DFT results

Formula; Space group; System; Theory; Density of states within about 0.4 eV of the Fermi level [states/eV per atom]
HfPd9Sn2; P4/mmm; Al substituting for Sn, 1 in 4; DFT (PBEsol); 0.379
Ti3TaC2N2; R-3m; -; MS-PBEl; 0.355
Y4SbBi3; P2/c; -; SCAN+rVV10; 0.140
LaScPd6; P4/mmm; In-on-Pd substitution (InPd) (next to 8 Pd and 4 Sc), 1-in-24 replacement; DFT (PBEsol); 0.243